Computed values

ZnAgZr₄ [#65] by PBE+D2 (remark: doubtful: it includes the strain energy of another functional's geometry) -> alloy formation enthalpy from the I4/mmm parent compounds ZnZr₂ and AgZr₂ 20.52 meV atom⁻¹